First-principles data

crystal & space group & system & theory & remark & result \\
\hline
zinc blende boron arsenide & - & Cr interstitial, each chemical potential set to the energy per atom of the pure element & r2SCAN with HSE06 band edges & a lower state may be missing; not checked against measurements & formation energy with the Fermi level at midgap 4.11 eV; lowest-formation-energy charge state at midgap 0.00 e \\
amorphous InGaZnO4 of low density (5.53 g/cm³) & - & O atom (bonded to 1 Ga and 2 Zn; 3.51 Å from the defect) at interstitial H (charge +1; as a hydroxyl; nearest metals Ga at 2.3 Å, Zn at 2.6 Å, Zn at 2.9 Å, Zn at 3.6 Å and Zn at 3.6 Å) & HSE06 on r2SCAN geometries & such values missed their lab check; a learned potential made the glass; includes a lasting rearrangement of the glass & ¹⁷O quadrupole coupling C_Q (eQV_zz/h) 4.06 MHz \\
amorphous SiO2 with 4.1 OH per nm² & - & reaction O-[C3H9Si]* + TaCl5 → O-TaCl4* + [C3H9Si]Cl at a full inhibitor layer of (dimethylamino)trimethylsilane (bound by SiMe3(NMe2) + H* → SiC3H9* + C2H7N; 2.8 per nm²), 1.45 nm² cell & HSE06-D3(BJ)//r2SCAN+rVV10 & not checked against measurements; an unconfirmed saddle; one patch of a glass that a learned potential made; the slab has a lower form & transition-state energy relative to the separated reactants 0.94 eV; activation energy from the adsorbed state 1.63 eV \\
gas-phase dissociative electron attachment e⁻ + SiF3(OPh) → SiF3⁻ + OPh & - & - & r2SCAN-D4//ωB97X-D3(BJ) & not checked against measurements & reaction threshold energy from thermochemistry at 0 K 2.11 eV \\
ZrN & Fm-3m & Co on N's site, rich limits set by the pure elements or spontaneous vacancies, ignoring other compounds & RPBE on r2SCAN geometries & not checked against measurements & dissolution energy of Co from bulk Co (Zr-rich) 1.85 eV; dissolution energy of Co from bulk Co (N-rich) 3.82 eV \\
amorphous InZnO_x (In/Zn = 1/3) & - & O atom (bonded to 1 In and 3 Zn; 3.24 Å from the defect) at an O vacancy (charge 0; the missing O was bonded to 1 In and 3 Zn; nearest metals Zn at 1.8 Å, Zn at 1.8 Å, Zn at 1.8 Å, In at 2.2 Å and Zn at 3.1 Å) & r2SCAN & such values missed their lab check; a learned potential made the glass; includes a lasting rearrangement of the glass & ¹⁷O quadrupole coupling C_Q (eQV_zz/h) 1.70 MHz; electric field gradient asymmetry parameter 0.30 \\
amorphous In-Ga-Zn oxide (In:Ga:Zn = 2:1:2) & - & Ga atom (bonded to 4 O; 3.91 Å from the defect) at an O vacancy holding one H (charge +1; as H on metal; the missing O was bonded to 2 In and 2 Zn; nearest metals In at 2.1 Å, In at 2.3 Å, Zn at 2.5 Å, Zn at 3.1 Å and In at 3.7 Å) & LAK on r2SCAN geometries & such values missed their lab check; a learned potential made the glass & NQCC C_Q for Ga-71 -25.1 MHz \\
wurtzite GaN containing 16.7 at.% lutetium relative to total cations & - & (0001) film, -1% biaxial strain, one Ga$_{40}$Lu$_{8}$N$_{48}$ SQS, lowest-barrier unconstrained switching path found, 48 f.u. & r2SCAN & not checked against measurements & ferroelectric switching barrier 98.0 meV per formula unit \\
reaction Ru(dmpd)* → Ru(CH3C(CH)CHC(CH2)CH3)* + H* on Ru(10-15) & - & dmpd: 2,4-dimethylpentadienyl & non-spin-polarized r2SCAN+rVV10//rev-vdW-DF2 & the same calculation in rev-vdW-DF2 missed its lab check; these minima needn't be the lowest & intrinsic forward barrier from the minimum immediately before the transition state 0.308 eV; reverse barrier height measured from the first local minimum past the saddle point 0.689 eV \\
otherwise H-passivated Ge(001)-(2×1) surface with the first atom dimerized with a single B atom & - & reaction Cl* + H* → HCl(g) (recombinative desorption) at neighbouring atoms of two dimers in one row (Ge-Cl and Ge-H), B with no H attached, in-plane cell area 2.56 nm2 & rev-vdW-DF2//r2SCAN+rVV10 & not checked against measurements & E$_{rxn}$ to fully separated products 1.77 eV \\
silicon & - & Ni at a substitutional site, charge -1, spin 1/2, about Cs symmetry, nucleus: Si with 1 Ni at 2.27 Å and 3 Si at 2.35 to 2.39 Å, 2.27 Å from the atom with the most spin, mean of 2 alike & DD-PBE0 on HSE06 geometries & not the lowest state that a search found; the ground state is unsure & net unpaired spin inside the atomic Voronoi polyhedron 0.117 electrons \\
SiMe3(OH) adsorbed on fluorinated α-Al2O3(0001), with 15.3 bridging F per nm² & - & intact molecule, surface coverage 0.73 nm^-2 & ωB97M-V//r2SCAN+rVV10 & not checked against measurements & adsorption energy, negative when adsorption is favourable -0.39 eV \\
hydrogenated amorphous silicon carbonitride (a-SiCN:H, 39 at.% H, Si$_{36}$N$_{22}$C$_{28}$H$_{54}$ cell) & - & one Ar atom, bottleneck ring of one model cell (13 Si, 10 C, 3 N), center-to-nearest-atom distance 1.73 Å in the undisturbed glass, minimum contact distance 2.40 Å (Ar···H) & transition-state theory on r2SCAN+rVV10 & not checked against measurements; the glass is a bond-switching model; the top is approximate, as no saddle converged; uncertain by an order of magnitude or more; a real film may be far more permeable & base-10 logarithm of the gas permeability of that cell in mol/(m·s·Pa) at 25 °C in the dilute limit -25.0; base-10 logarithm of the gas permeability of that cell in mol/(m·s·Pa) at 200 °C in the dilute limit -21.0; base-10 logarithm of the gas permeability of that cell in mol/(m·s·Pa) at 400 °C in the dilute limit -18.9 \\
polar orthorhombic (Pca21) HfO2 with Gd on 3.12% of the cation sites and Ta on 3.12% of the cation sites & - & stress-free, one quasi-random Hf30GdTaO64 cell, uniform polarization reversal through the tetragonal structure & PBEsol & the same calculation in r2SCAN+rVV10 missed its lab check; real films switch at far lower fields & homogeneous-switching coercive field from the path's steepest slope, forward 16.6 MV/cm; intrinsic E$_{c}$ from the steepest slope of the path (backward) 16.8 MV/cm \\
Pt(MeCp)(CH2)(CH3)2 adsorbed on Si-terminated PtSi(011) (axes b < a < c) & - & - & rev-vdW-DF2 & - & shortest Pt_ads–Pt_surf distance 2.94 Å; nearest surface Si distance from adsorbate C 1.81 Å; longest platinum-carbon bond length in the adsorbate 2.22 Å; largest C-C bond length inside the adsorbate 1.55 Å \\
Pd2Si & P-62m & randomly placed Pd vacancies, 12.2 per 100 lattice sites, or 18% of the Pd sites & PBEsol & a cell changed shape, which a film might not allow & minimum interatomic distance r$_{min}$ for Si-Si pairs 2.47 Å; minimum Si–Pd nearest-neighbor distance 2.29 Å; minimum interatomic distance r$_{min}$ for Pd-Pd pairs 2.69 Å \\
gaseous RuF(CO)2 & - & name: dicarbonylfluororuthenium & PBE0-D3(BJ)//ωB97X-D3(BJ) & not checked against measurements; a ground state's spin is unsure & IE_ad 9.22 eV \\
layered hexagonal (held flat) Zn0.67Mg0.33O with uncompensated vacancies on 2.08% of the O sites & - & zero stress, one Zn$_{32}$Mg$_{16}$O$_{47}$ special quasirandom structure (SQS) & r2SCAN+rVV10 & - & mean Bader net atomic charge on zinc 1.26 e; mean Bader net atomic charge on magnesium 1.74 e; mean Bader net atomic charge on oxygen -1.45 e \\
wurtzite cadmium selenide & P6$_{3}$mc, No. 186 & Ag-for-Cd substitution, each chemical potential set to the energy per atom of the pure element & rev-vdW-DF2 with HSE06 band edges & not checked against measurements & formation energy with the Fermi level at midgap 1.74 eV; lowest-formation-energy charge state at midgap -1 e \\
gaseous FeI3 & - & - & PBE0-D3(BJ) & - & energy of the broken-symmetry quartet relative to the sextet 40.4 kJ/mol \\
polar o-phase of HfO$_{2}$ (Pca2₁) & - & (111) film, equibiaxial strain 0% (tensile positive) & r2SCAN+rVV10 & - & ECN of Hf 6.8; d$_{mean}$(Hf), bond length 2.132 Å; ECN of O 3.4; d$_{mean}$(O), bond length 2.131 Å \\
rhombohedral lithium tantalate & R3c, No. 161 & LiNbO$_{3}$-type crystal, [0001] compressive loading, cell otherwise free to relax & RPBE & - & σ$_{true}$ (compression positive) at compressive strain ε = 0.8% 1.63 GPa; σ$_{true}$ (compression positive) at compressive strain ε = 2% 4.11 GPa; σ$_{true}$ (compression positive) at compressive strain ε = 4% 8.29 GPa; σ$_{true}$ (compression positive) at compressive strain ε = 6% 12.4 GPa; σ$_{true}$ (compression positive) at compressive strain ε = 8% 16.8 GPa; σ$_{true}$ (compression positive) at compressive strain ε = 10% 20.9 GPa \\
Si-doped antipolar o-HfO$_{2}$ (Pbca) with Si on 6.25% of cation sites and 3.12% of O sites vacant without charge compensation & - & zero stress, one Hf$_{30}$Si$_{2}$O$_{62}$ special quasirandom structure (SQS) & PBEsol & not checked against measurements & energy difference from the polar Pca2_1 phase, E − E(Pca2_1) 3.4 meV per formula unit \\
interstitial H in non-crystalline In$_{2}$O$_{3}$ & - & q = -1, d(H–In) = 1.79 Å, 1.86 Å, d$_{min}$(H···O) = 2.31 Å & r2SCAN & a learned potential made the glass; this method's wavenumbers just missed their lab check & harmonic ν$_{max}$ of H 1839 cm-1; net Bader charge of H -0.44 e \\
gas-phase reaction ReO3Me + HF → ReO3F + CH4 & - & - & PBE0-D3(BJ) & - & imaginary frequency of the transition state (absolute value) 931 cm-1; r‡(F···H), breaking 1.225 Å; r‡(Re···C), breaking 2.329 Å; interatomic distance between carbon and hydrogen in the transition state, for the bond that forms 1.313 Å; interatomic distance between rhenium and fluorine in the transition state, for the bond that forms 2.118 Å \\
polar orthorhombic (Pca21) ZrO2 with Ca on 3.12% of the cation sites and compensating vacancies on 1.56% of the O sites & - & (111) film at +1% biaxial strain, one quasi-random Zr31CaO63 cell & r2SCAN & not checked against measurements & a 5.311 Å; b-axis lattice constant 5.097 Å; unit-cell edge c 5.131 Å \\
H-covered 4H-SiC(000-1) with bilayer steps & - & band of the bend of SiH bonded to three C (4 modes per cell) at the reacting site before the step H* + H* → H2(g) (at two neighbouring atoms of a step's edge (Si-H and Si-H); with very narrow terraces), 2.6 nm² cell & PBEsol & less sure, as it couples to atoms that were held & harmonic freq. (intensity-weighted avg.) 760 cm-1 \\
Ni & Fm-3m & in shear on (001) along [100], other stresses relaxed & PBEsol & - & small-strain shear modulus 150 GPa \\
dissociation of an isolated SbF$_{2}$Cl molecule into SbFCl and F⁻ upon capture of a free electron & - & - & PBE0-D3(BJ)//ωB97X-D3(BJ) & not checked against measurements & reaction threshold energy from thermochemistry at 0 K 1.43 eV \\
polar orthorhombic (Pca21) Hf$_{0.5}$Zr$_{0.5}$O$_{2}$ with Ti on 6.25% of the cation sites & - & epitaxially strained to the (001) plane of the polar phase at -2% biaxial strain, in its own lowest-energy orientation, single Hf$_{15}$Zr$_{15}$Ti$_{2}$O$_{64}$ SQS & HSE06 on r2SCAN+rVV10 geometries & not checked against measurements & energy relative to the polar orthorhombic Pca2_1 film -24.9 meV per formula unit \\
wz-ZnO & - & (0001) film, -1% biaxial strain, single-domain & r2SCAN+rVV10 & not checked against measurements & elastic constant C$_{11}$ 213 GPa; elastic constant C$_{12}$ 138 GPa; elastic constant C$_{13}$ 123 GPa; elastic constant C$_{33}$ 244 GPa; elastic constant C$_{44}$ 34 GPa \\
a-InGaZnO (In:Ga:Zn = 1:3:2) & - & Ga atom (bonded to 5 O; 3.32 Å from the defect) at interstitial H (charge -1; as a hydroxyl; nearest metals Zn at 2.6 Å, Ga at 2.6 Å, Ga at 2.7 Å, In at 3.3 Å and In at 3.3 Å) & HSE06 on r2SCAN geometries & such values missed their lab check; a learned potential made the glass; metals trap two of the electrons, and in HSE06 such forms are almost never as stable as charge +1 & NQCC C_Q for Ga-71 23.8 MHz \\